Calculated properties

compound & case & theory & remark & result \\
\hline
Cl-covered Si(001)-(2×1) with rebonded SB step edges, apart from the reacting sites & reaction Cl* + H* → HCl(g) (recombinative desorption) at two neighbouring rebonded atoms at a step's foot (Si-Cl and Si-H), in-plane supercell area 4.73 nm² & r2SCAN+rVV10 & the saddle may be that of another motion & zero-point energy correction to the activation energy -0.05 eV \\
OH-terminated α-cristobalite SiO2(101), 4.9 single SiOH/nm² & reaction O-HfCl(OH)2* + H2O → O-Hf(OH)3* + HCl (co-reactant's ligand exchange; following O-H* + HfCl4 → O-HfCl3* + HCl and then O-HfCl3* + H2O → O-HfCl2(OH)* + HCl and then O-HfCl2(OH)* + H2O → O-HfCl(OH)2* + HCl; the grafted Hf is bonded to one O and one OH of the surface), in-plane supercell area 1.63 nm² & r2SCAN+rVV10 & the saddle may be that of another motion & zero-point energy correction to the activation energy from the adsorbed state -0.14 eV; zero-point energy correction to the transition-state energy relative to the separated reactants -0.04 eV \\